Relaxed structures from a DFT study of these cases:
- Al on Ga's site with added F near the interface of amorphous HfO2 on amorphous InGaZnO4
- Al on Ga's site near the interface of amorphous HfO2 on amorphous InGaZnO4

They can include metastable forms and reference structures, such as a clean host or a free molecule. Learned potentials proposed many of the starting structures, and made any amorphous part.

A periodic cell (AlFGa19Hf40In20O160Zn20, charge +1), relaxed in HSE06:
261
Lattice="11 0 0 0 11 0 0 0 26.3517" pbc="T T T"
O 7.886 1.041 0.033
O 6.06 8.408 0.08
In 1.71 9.328 0.229
O 4.356 5.731 0.428
O 5.176 0.09 0.474
Ga 0.871 4.338 0.722
O 3.426 8.289 0.662
In 9.524 2.15 0.883
O 10.395 5.617 0.875
Zn 5.229 2.028 0.999
O 0.19 7.988 1.112
O 7.665 9.777 1.498
Zn 6.984 7.5 1.574
O 7.192 5.426 1.674
In 4.836 9.568 1.808
In 1.891 1.043 1.918
In 9.706 9.552 1.86
O 0.747 10.304 1.85
Zn 7.267 0.586 2.047
O 0.797 2.857 2.002
O 1.846 5.382 1.976
O 3.657 2.151 2.204
Ga 9.005 5.516 2.217
In 3.633 6.612 2.198
O 8.788 7.454 2.302
O 6.625 2.421 2.354
Ga 0.647 6.777 2.449
O 9.25 0.887 2.648
O 9.25 3.674 2.622
O 5.359 7.753 2.758
O 3.212 10.445 2.822
Zn 2.948 3.78 2.894
Zn 6.192 4.217 2.883
O 1.979 7.831 3.113
O 5.87 10.843 3.394
O 4.508 4.895 3.455
O 10.468 5.936 3.626
Ga 1.64 9.62 3.565
Zn 4.253 0.93 3.699
Zn 8.159 2.457 3.816
In 0.115 3.863 3.786
O 10.302 9.304 3.919
O 1.233 0.607 4.093
O 7.675 5.993 4.514
In 9.123 7.605 4.506
In 10.205 0.382 4.579
O 2.004 4.023 4.589
In 5.81 7.182 4.717
Ga 6.86 10.379 4.842
O 3.706 6.854 4.933
O 6.805 3.272 5.032
O 7.292 8.646 4.981
O 8.196 0.663 5.237
O 10.234 2.637 5.181
O 3.768 1.691 5.394
O 2.079 9.44 5.426
In 3.648 4.854 5.531
Ga 7.278 4.823 5.874
In 2.04 0.625 6.073
Zn 5.456 2.166 6.051
Ga 3.023 8.028 6.118
O 6.011 0.087 6.335
O 5.657 5.623 6.29
O 9.926 7.511 6.454
O 10.978 10.741 6.481
O 4.762 8.485 6.727
Zn 0.408 8.789 6.733
Ga 10.66 3.045 6.925
Ga 7.759 0.99 7.078
O 0.094 4.757 7.408
O 8.351 4.908 7.379
O 1.833 7.42 7.358
Ga 4.892 10.157 7.452
O 1.024 1.919 7.597
O 3.321 4.504 7.551
Ga 9.797 6.09 7.562
O 6.482 2.249 7.702
Zn 5.572 6.967 7.712
O 3.164 10.743 7.698
O 9.21 2.179 7.755
Zn 1.766 5.603 8.06
O 8.464 10.629 8.106
In 10.43 0.382 8.4
O 7.193 7.282 8.698
O 0.637 9.523 8.822
In 7.814 3.483 8.894
O 5.755 10.411 9.044
Zn 2.035 2.274 9.172
Ga 4.223 4.559 9.237
O 4.512 6.458 9.237
In 7.634 9.169 9.245
Ga 2.389 10.03 9.237
O 10.296 6.652 9.312
Zn 5.502 1.437 9.446
O 3.949 2.711 9.577
O 6.128 4.517 9.975
O 3.623 8.919 10.014
O 2.406 5.405 10.084
Ga 10.972 8.3 10.05
O 2.183 0.485 10.284
O 7.17 1.997 10.271
O 10.177 0.923 10.351
Ga 3.157 7.134 10.538
O 9.345 8.999 10.547
O 8.999 3.971 10.612
In 6.32 6.629 10.562
Ga 9.634 5.693 10.761
Ga 5.011 9.862 10.865
O 1.381 2.772 10.959
O 1.419 7.912 11.134
O 6.514 8.8 11.067
O 5.013 0.628 11.313
In 8.396 0.739 11.271
Zn 0.675 0.549 11.556
In 3.393 1.872 11.59
Ga 1.731 4.434 11.611
O 8.197 6.458 11.592
Zn 6.844 3.46 11.656
O 4.529 6.752 11.827
O 0.023 5.229 11.882
O 3.486 3.951 12.194
In 9.945 3.29 12.462
In 8.695 8.455 12.486
O 0.377 9.913 12.589
F 4.227 9.36 12.717
O 7.974 2.219 12.841
Ga 4.478 5.284 12.886
O 8.252 10.539 12.879
Al 1.079 8.324 12.964
O 6.2 4.576 13.136
O 10.787 1.563 13.155
O 10.491 7.533 13.343
O 2.667 1.043 13.351
O 2.016 6.771 13.445
O 1.131 3.914 13.603
Zn 7.762 5.846 13.719
O 7.358 7.712 13.815
Zn 5.796 8.674 13.861
Zn 10.232 10.722 13.876
O 9.404 4.652 13.966
Hf 0.263 5.761 14.126
Zn 3.265 10.41 14.227
O 5.748 10.695 14.405
Hf 7.401 1.069 14.458
Hf 1.382 2.117 14.473
O 1.922 8.919 14.648
O 4.298 5.598 14.715
O 5.617 2.29 15.091
Hf 3.035 7.21 15.252
O 8.85 10.935 15.289
Hf 5.673 4.266 15.396
O 0.575 0.309 15.504
O 4.751 8.341 15.456
O 8.386 2.411 15.674
O 7.355 5.196 15.656
O 1.669 5.748 15.801
O 6.017 10.854 15.828
O 2.803 2.683 15.868
O 0.038 2.782 15.935
O 10.222 6.019 15.902
O 3.243 10.859 16.121
Hf 9.193 4.285 16.16
Hf 9.883 1.155 16.518
Hf 4.409 1.38 16.562
Hf 1.275 9.748 16.698
O 7.518 7.764 16.945
O 2.398 7.902 17.118
O 10.793 8.26 17.108
Hf 5.952 8.988 17.086
O 5.384 4.27 17.334
Hf 0.603 6.422 17.433
Hf 1.695 3.334 17.518
O 10.857 4.342 17.658
O 10.272 10.579 17.755
O 8.307 4.581 17.95
O 5.794 1.46 18.03
O 5.113 7.418 18.03
Hf 8.997 8.664 18.128
Hf 6.791 6.039 18.162
O 9.266 1.925 18.293
O 3.413 2.293 18.283
O 7.491 10.035 18.268
O 2.083 10.261 18.39
O 2.076 5.141 18.546
O 4.898 9.957 18.599
O 0.95 1.955 18.698
Hf 3.47 8.492 19.051
Hf 5.198 3.216 19.182
Hf 9.794 3.7 19.285
O 10.564 6.164 19.314
O 8.118 7.142 19.266
Hf 9.815 0.387 19.639
Hf 6.246 0.224 19.705
Hf 2.535 0.816 19.716
O 5.829 5.244 19.717
O 1.621 7.754 19.689
O 9.98 9.1 19.892
O 6.804 2.479 20.188
O 4.525 1.262 20.376
Hf 1.342 5.757 20.368
O 8.618 4.703 20.526
O 2.949 9.906 20.628
O 8.118 0.029 20.668
O 0.568 0.179 20.663
O 0.37 4.036 20.714
O 4.219 7.589 20.688
O 9.715 2.139 20.76
O 4.141 3.821 20.804
Hf 9.238 6.59 20.944
Hf 0.775 9.108 21.057
O 2.258 2.018 21.383
O 5.982 9.94 21.451
Hf 4.64 5.711 21.6
O 0.131 7.032 21.743
Hf 7.472 3.555 21.755
Hf 0.375 2.25 21.891
O 7.943 7.816 21.861
O 2.508 5.907 21.979
Hf 4.102 2.325 22.332
O 6.487 5.23 22.286
Hf 4.17 9.215 22.27
Hf 7.904 9.77 22.326
O 10.089 9.574 22.526
O 2.071 8.665 22.604
O 4.011 0.218 22.845
O 6.132 2.419 22.89
O 8.921 5.605 22.854
O 5.082 7.394 23.1
O 8.677 2.905 23.245
O 4.133 4.285 23.214
Hf 1.52 6.945 23.45
O 0.601 0.827 23.456
O 0.38 3.399 23.537
Hf 7.229 6.74 23.565
O 8.5 0.125 23.94
O 7.261 8.784 24.066
O 3.246 2.11 24.299
Hf 9.674 4.411 24.353
Hf 10.378 10.424 24.352
O 3.949 9.265 24.503
O 6.106 0.31 24.577
Hf 7.296 1.987 24.575
O 0.071 6.021 24.582
O 2.943 6.336 24.691
Hf 4.111 0.237 24.873
O 5.881 5.847 24.889
O 0.604 8.633 24.881
Hf 1.189 2.057 25.014
Hf 3.986 4.358 25.178
O 8.483 6.355 25.245
Hf 4.563 7.421 25.324
O 8.229 3.592 25.607
O 5.551 3.08 25.738
Hf 7.271 10.015 25.761
O 10.774 0.796 25.905
O 10.729 3.332 25.945
Hf 10.148 7.282 25.851
O 9.291 9.249 25.854
O 2.244 3.693 25.998
O 2.365 0.386 26.117
Zn 6.842 4.817 26.232

A periodic cell (AlFGa19Hf40In20O160Zn20, net moment 1 μB), relaxed in HSE06:
261
Lattice="11 0 0 0 11 0 0 0 26.3517" pbc="T T T"
O 7.915 1.089 0.061
O 6.054 8.425 0.111
In 1.718 9.328 0.238
O 4.353 5.739 0.429
O 5.202 0.1 0.485
Ga 0.844 4.329 0.714
O 3.429 8.29 0.664
In 9.604 2.096 0.927
O 10.384 5.605 0.865
Zn 5.227 2.038 1.01
O 0.193 7.969 1.124
O 7.675 9.794 1.51
Zn 6.964 7.467 1.571
O 7.184 5.407 1.666
In 4.85 9.562 1.805
In 1.89 1.03 1.906
In 9.703 9.514 1.869
O 0.743 10.289 1.861
O 0.737 2.817 1.975
O 1.832 5.355 1.981
Zn 7.27 0.601 2.054
O 3.638 2.149 2.204
Ga 8.998 5.5 2.202
In 3.627 6.607 2.192
O 8.765 7.434 2.307
O 6.591 2.406 2.405
Ga 0.646 6.761 2.46
O 9.235 3.665 2.628
O 9.249 0.878 2.686
O 5.349 7.739 2.771
O 3.214 10.44 2.815
Zn 2.952 3.783 2.889
Zn 6.2 4.215 2.903
O 1.983 7.818 3.109
O 5.863 10.826 3.394
O 4.508 4.883 3.463
O 10.459 5.92 3.623
Ga 1.651 9.611 3.562
Zn 4.256 0.929 3.695
Zn 8.16 2.445 3.845
In 0.098 3.84 3.784
O 10.278 9.272 3.926
O 1.221 0.591 4.096
O 7.649 5.96 4.527
In 9.097 7.574 4.511
In 10.192 0.346 4.592
O 1.986 3.996 4.573
In 5.781 7.157 4.731
Ga 6.846 10.352 4.841
O 3.674 6.815 4.931
O 7.27 8.617 4.985
O 6.8 3.244 5.063
O 10.201 2.619 5.178
O 8.181 0.628 5.252
O 3.754 1.689 5.388
O 2.067 9.418 5.418
In 3.627 4.819 5.538
Ga 7.257 4.8 5.9
In 2.026 0.608 6.07
Zn 5.443 2.136 6.062
Ga 2.991 7.994 6.11
O 5.98 0.057 6.326
O 5.633 5.6 6.302
O 9.893 7.472 6.46
O 10.961 10.71 6.488
O 4.739 8.443 6.709
Zn 0.371 8.756 6.741
Ga 10.626 3.014 6.928
Ga 7.737 0.945 7.091
O 1.798 7.384 7.342
O 0.066 4.726 7.401
O 8.321 4.876 7.409
Ga 4.867 10.114 7.44
O 3.288 4.471 7.55
O 0.999 1.894 7.579
Ga 9.77 6.057 7.578
O 6.463 2.204 7.718
Zn 5.546 6.942 7.731
O 3.141 10.713 7.679
O 9.185 2.142 7.763
Zn 1.737 5.572 8.071
O 8.44 10.572 8.098
In 10.395 0.344 8.414
O 7.16 7.261 8.727
O 0.588 9.472 8.806
In 7.788 3.436 8.93
O 5.738 10.353 9.024
Zn 2.017 2.24 9.149
Ga 4.196 4.519 9.245
O 4.492 6.401 9.238
Ga 2.34 9.988 9.204
O 10.277 6.609 9.324
In 7.599 9.147 9.289
Zn 5.481 1.39 9.435
O 3.928 2.675 9.548
O 3.588 8.85 9.903
O 6.109 4.468 10.001
O 2.363 5.374 10.082
Ga 10.947 8.263 10.065
O 2.125 0.443 10.243
O 7.14 1.94 10.293
O 10.122 0.877 10.36
Ga 3.125 7.095 10.534
O 8.981 3.928 10.629
In 6.301 6.584 10.586
O 9.316 8.948 10.56
Ga 9.613 5.65 10.776
Ga 4.921 9.808 10.826
O 1.383 2.734 10.938
O 1.407 7.9 11.133
O 6.436 8.778 11.104
O 4.933 0.578 11.234
In 8.36 0.706 11.341
Zn 0.644 0.54 11.552
In 3.357 1.844 11.566
Ga 1.699 4.39 11.626
O 8.186 6.435 11.606
Zn 6.787 3.389 11.702
O 4.504 6.708 11.812
O 10.995 5.192 11.899
O 3.487 3.927 12.159
In 9.845 3.257 12.526
In 8.755 8.419 12.534
F 4.007 9.264 12.556
O 0.346 9.898 12.576
O 7.915 2.166 12.881
Ga 4.448 5.258 12.897
O 8.309 10.479 12.931
Al 1.103 8.341 12.978
O 10.788 1.566 13.154
O 6.181 4.569 13.15
O 2.66 1.022 13.329
O 2.018 6.764 13.436
O 10.519 7.519 13.354
O 1.163 3.914 13.598
Zn 5.837 8.816 13.626
Zn 7.723 5.858 13.728
O 7.329 7.725 13.806
Zn 10.237 10.728 13.892
O 5.644 10.792 13.87
O 9.38 4.662 13.986
Hf 0.27 5.745 14.127
Zn 3.454 10.443 14.192
Hf 1.415 2.107 14.472
Hf 7.322 0.949 14.573
O 1.927 8.931 14.636
O 4.276 5.58 14.721
O 5.623 2.311 15.137
Hf 3.03 7.23 15.22
O 4.752 8.371 15.255
O 8.886 10.906 15.349
Hf 5.671 4.282 15.414
O 0.618 0.329 15.487
O 8.396 2.405 15.683
O 7.343 5.253 15.676
O 1.675 5.755 15.793
O 2.833 2.639 15.867
O 0.06 2.796 15.918
O 10.221 6.029 15.895
O 6.124 10.923 16.001
O 3.327 10.805 16.11
Hf 9.181 4.282 16.169
Hf 9.925 1.168 16.52
Hf 4.511 1.329 16.592
Hf 1.331 9.787 16.69
Hf 5.833 9.036 16.861
O 7.508 8.043 16.952
O 2.425 7.934 17.094
O 10.822 8.294 17.11
O 5.395 4.315 17.351
Hf 0.606 6.441 17.41
Hf 1.743 3.363 17.495
O 10.883 4.363 17.633
O 10.446 10.632 17.786
O 8.309 4.641 17.945
O 5.068 7.423 17.897
O 5.843 1.515 18.106
Hf 9.056 8.78 18.129
Hf 6.766 6.116 18.152
O 9.32 1.994 18.273
O 3.466 2.318 18.285
O 2.214 10.298 18.369
O 2.096 5.175 18.534
O 5.084 9.938 18.583
O 7.938 10.401 18.565
O 1.025 2.024 18.707
Hf 3.514 8.538 19.029
Hf 5.222 3.257 19.183
O 8.129 7.208 19.206
Hf 9.825 3.778 19.279
O 10.588 6.165 19.3
Hf 9.673 0.431 19.621
Hf 2.547 0.871 19.708
O 5.835 5.327 19.703
O 1.658 7.797 19.684
Hf 6.308 0.28 19.774
O 9.988 9.011 19.952
O 6.831 2.548 20.215
O 4.548 1.299 20.403
Hf 1.366 5.788 20.354
O 8.628 4.783 20.506
O 0.515 0.198 20.62
O 2.978 9.949 20.627
O 9.707 2.211 20.723
O 0.402 4.065 20.724
O 4.253 7.628 20.662
O 4.157 3.859 20.803
O 8.114 0.182 20.919
Hf 9.254 6.677 20.895
Hf 0.785 9.151 21.04
O 2.265 2.024 21.409
O 5.993 9.94 21.465
Hf 4.659 5.749 21.591
O 0.149 7.041 21.736
Hf 7.545 3.595 21.764
Hf 0.366 2.258 21.868
O 7.938 7.831 21.874
O 2.536 5.948 21.967
Hf 4.127 2.356 22.33
O 6.492 5.241 22.284
Hf 4.181 9.245 22.26
Hf 7.907 9.783 22.384
O 2.074 8.699 22.601
O 10.087 9.563 22.567
O 8.918 5.589 22.837
O 4.039 0.246 22.855
O 6.173 2.466 22.91
O 5.078 7.409 23.09
O 8.764 2.86 23.217
O 4.137 4.305 23.216
Hf 1.53 6.97 23.43
O 0.594 0.832 23.451
O 0.417 3.405 23.528
Hf 7.24 6.739 23.562
O 8.518 0.118 24.013
O 7.245 8.784 24.107
O 3.256 2.13 24.311
Hf 9.69 4.42 24.324
Hf 10.407 10.417 24.368
Hf 7.358 1.986 24.549
O 3.969 9.288 24.505
O 6.129 0.334 24.591
O 0.088 6.03 24.569
O 2.945 6.361 24.692
Hf 4.134 0.257 24.878
O 5.883 5.877 24.892
O 0.622 8.64 24.892
Hf 1.197 2.069 24.993
Hf 3.969 4.37 25.177
O 8.5 6.396 25.228
Hf 4.57 7.439 25.312
O 8.182 3.656 25.501
O 5.52 3.114 25.778
Hf 10.162 7.281 25.843
Hf 7.286 10.034 25.782
O 10.822 0.786 25.926
O 10.701 3.321 25.929
O 9.31 9.252 25.881
O 2.224 3.705 25.998
O 2.391 0.379 26.126
Zn 6.791 4.791 26.232

A periodic cell (AlFGa19Hf40In20O160Zn20, net moment 1 μB), relaxed in HSE06:
261
Lattice="11 0 0 0 11 0 0 0 26.3517" pbc="T T T"
O 7.901 1.082 0.059
O 6.052 8.422 0.109
In 1.719 9.325 0.236
O 4.364 5.733 0.429
O 5.197 0.099 0.477
Ga 0.857 4.334 0.712
O 3.43 8.287 0.662
In 9.581 2.12 0.908
O 10.391 5.61 0.87
Zn 5.231 2.037 1.001
O 0.194 7.974 1.122
O 7.671 9.792 1.511
Zn 6.969 7.477 1.573
O 7.188 5.415 1.666
In 4.85 9.563 1.8
In 1.891 1.037 1.897
In 9.704 9.526 1.862
O 0.746 10.294 1.858
Zn 7.272 0.603 2.049
O 0.755 2.833 1.979
O 1.84 5.364 1.98
O 3.643 2.152 2.196
Ga 9.002 5.507 2.204
In 3.632 6.608 2.189
O 8.772 7.439 2.305
O 6.596 2.413 2.395
Ga 0.649 6.767 2.458
O 9.24 3.671 2.622
O 9.251 0.887 2.673
O 5.352 7.744 2.771
O 3.217 10.445 2.809
Zn 2.953 3.782 2.891
Zn 6.197 4.221 2.892
O 1.984 7.825 3.111
O 5.865 10.834 3.386
O 4.51 4.884 3.465
O 10.464 5.926 3.624
Ga 1.654 9.619 3.558
Zn 4.256 0.934 3.689
Zn 8.164 2.454 3.836
In 0.104 3.848 3.781
O 10.28 9.283 3.922
O 1.226 0.6 4.09
O 7.655 5.971 4.525
In 9.102 7.584 4.506
In 10.198 0.358 4.582
O 1.992 4.001 4.577
In 5.787 7.165 4.73
Ga 6.857 10.362 4.827
O 3.68 6.821 4.93
O 7.274 8.628 4.982
O 6.806 3.254 5.058
O 8.19 0.637 5.246
O 10.201 2.627 5.171
O 3.76 1.693 5.385
O 2.077 9.431 5.416
In 3.632 4.827 5.54
Ga 7.261 4.81 5.896
Zn 5.453 2.147 6.049
In 2.029 0.62 6.065
Ga 2.994 8 6.104
O 5.987 0.073 6.308
O 5.642 5.615 6.305
O 9.896 7.484 6.456
O 10.968 10.725 6.482
O 4.742 8.45 6.71
Zn 0.375 8.77 6.734
Ga 10.626 3.023 6.919
Ga 7.746 0.952 7.086
O 1.799 7.393 7.335
O 0.076 4.734 7.387
O 8.326 4.883 7.405
Ga 4.87 10.131 7.407
O 1.001 1.908 7.571
O 3.303 4.494 7.556
Ga 9.778 6.06 7.564
O 6.469 2.211 7.713
Zn 5.553 6.951 7.738
O 3.154 10.733 7.683
O 9.188 2.152 7.762
Zn 1.743 5.584 8.07
O 8.455 10.576 8.089
In 10.406 0.356 8.413
O 7.164 7.274 8.74
O 0.595 9.481 8.795
In 7.788 3.447 8.931
O 5.778 10.382 8.979
Zn 2.005 2.269 9.144
Ga 2.337 10.012 9.207
Ga 4.188 4.547 9.267
O 4.506 6.435 9.26
O 10.278 6.607 9.308
In 7.654 9.142 9.293
Zn 5.476 1.437 9.423
O 3.927 2.689 9.55
O 3.6 8.888 9.909
O 6.109 4.488 9.997
Ga 10.972 8.248 10.045
O 2.391 5.383 10.072
O 2.097 0.472 10.228
O 7.123 1.953 10.302
O 10.119 0.891 10.358
Ga 3.14 7.122 10.545
O 8.968 3.944 10.634
In 6.313 6.6 10.606
O 9.351 8.955 10.554
Ga 4.985 9.85 10.669
Ga 9.617 5.663 10.773
O 1.387 2.769 10.931
O 1.424 7.871 11.09
O 6.417 8.805 11.115
O 4.891 0.553 11.233
In 8.363 0.734 11.35
Zn 0.633 0.519 11.554
In 3.34 1.875 11.554
Ga 1.717 4.419 11.626
O 8.207 6.472 11.603
Zn 6.795 3.428 11.707
O 4.524 6.786 11.842
O 0.004 5.195 11.885
O 3.514 3.977 12.136
In 9.873 3.279 12.52
In 8.906 8.447 12.561
O 0.334 9.896 12.591
F 3.069 9.218 12.709
O 7.913 2.19 12.88
Ga 4.427 5.323 12.923
O 8.303 10.49 12.93
Al 1.306 8.42 12.974
O 10.792 1.574 13.143
O 6.183 4.622 13.14
O 2.684 1.096 13.336
O 10.641 7.529 13.307
O 2.11 6.746 13.449
O 1.18 3.93 13.591
Zn 7.758 5.871 13.72
Zn 5.984 8.817 13.672
O 5.595 10.734 13.746
O 7.47 7.752 13.831
Zn 10.264 10.742 13.92
O 9.406 4.682 13.979
Hf 0.311 5.788 14.12
Zn 3.543 10.519 14.151
Hf 1.404 2.128 14.474
Hf 7.32 0.958 14.559
O 4.295 5.572 14.757
O 1.734 8.798 14.844
O 5.607 2.291 15.102
O 4.764 8.38 15.198
Hf 3.032 7.23 15.276
O 8.877 10.917 15.345
Hf 5.699 4.271 15.394
O 0.608 0.343 15.499
O 8.372 2.409 15.67
O 7.357 5.263 15.67
O 1.693 5.736 15.823
O 2.819 2.639 15.875
O 0.025 2.812 15.903
O 10.241 6.045 15.886
O 6.102 10.894 15.919
O 3.33 10.798 16.058
Hf 9.204 4.295 16.153
Hf 9.91 1.178 16.524
Hf 4.487 1.331 16.571
Hf 1.288 9.761 16.688
Hf 5.818 9.027 16.855
O 7.5 8.053 16.95
O 2.43 7.905 17.174
O 10.802 8.284 17.166
O 5.414 4.287 17.332
Hf 0.61 6.441 17.424
Hf 1.746 3.376 17.502
O 10.888 4.37 17.631
O 10.423 10.635 17.79
O 8.324 4.649 17.933
O 5.059 7.401 17.853
O 5.824 1.488 18.081
Hf 6.764 6.103 18.134
Hf 9.037 8.776 18.148
O 9.31 2.005 18.275
O 3.459 2.319 18.28
O 2.24 10.304 18.349
O 2.098 5.17 18.559
O 5.085 9.914 18.577
O 7.926 10.409 18.572
O 1.016 2.029 18.702
Hf 3.492 8.535 19.025
Hf 5.217 3.243 19.167
O 8.115 7.198 19.204
Hf 9.824 3.791 19.278
O 10.58 6.147 19.313
Hf 9.655 0.441 19.621
Hf 2.535 0.862 19.696
O 5.83 5.312 19.683
O 1.638 7.798 19.71
Hf 6.297 0.269 19.77
O 9.966 8.996 19.972
O 6.823 2.527 20.195
O 4.537 1.288 20.391
Hf 1.36 5.788 20.369
O 8.618 4.78 20.509
O 0.498 0.197 20.613
O 2.962 9.944 20.628
O 9.69 2.219 20.728
O 0.398 4.06 20.732
O 4.246 7.615 20.654
O 4.161 3.849 20.796
O 8.104 0.184 20.926
Hf 9.246 6.677 20.899
Hf 0.769 9.149 21.054
O 2.257 2.018 21.404
O 5.985 9.932 21.46
Hf 4.659 5.74 21.583
Hf 7.536 3.574 21.748
O 0.141 7.035 21.752
Hf 0.36 2.255 21.862
O 7.925 7.831 21.872
O 2.535 5.943 21.978
Hf 4.118 2.347 22.32
O 6.495 5.232 22.273
Hf 4.172 9.236 22.252
Hf 7.9 9.782 22.386
O 2.069 8.695 22.608
O 10.079 9.561 22.575
O 4.031 0.237 22.849
O 8.922 5.601 22.842
O 6.163 2.454 22.896
O 5.077 7.401 23.085
O 8.737 2.873 23.227
O 4.136 4.299 23.21
Hf 1.527 6.966 23.437
O 0.59 0.829 23.45
O 0.404 3.4 23.525
Hf 7.238 6.734 23.556
O 8.511 0.116 24.016
O 7.243 8.777 24.109
O 3.254 2.124 24.304
Hf 9.686 4.42 24.326
Hf 10.399 10.421 24.373
O 3.966 9.28 24.502
O 6.122 0.328 24.583
Hf 7.334 1.994 24.556
O 0.087 6.027 24.578
O 2.947 6.355 24.697
Hf 4.127 0.251 24.869
O 5.882 5.865 24.884
O 0.616 8.638 24.894
Hf 1.195 2.071 24.989
Hf 3.978 4.367 25.169
O 8.495 6.383 25.235
Hf 4.572 7.435 25.308
O 8.201 3.639 25.536
O 5.537 3.102 25.758
Hf 10.158 7.28 25.847
Hf 7.281 10.033 25.779
O 10.812 0.798 25.925
O 10.714 3.331 25.929
O 9.306 9.252 25.885
O 2.234 3.704 25.994
O 2.385 0.377 26.12
Zn 6.81 4.804 26.228
